DFT results

aqueous-phase [SnF₂(OH)₂(H₂O)₂], octahedral, singlet by B3LYP-D4/C-PCM with no outer waters → Sn–F bond distance 1.993 Å, bond length R(Sn–OH) 2.006 Å, min. Sn–water bond length 2.236 Å, longest Sn–water bond distance 2.246 Å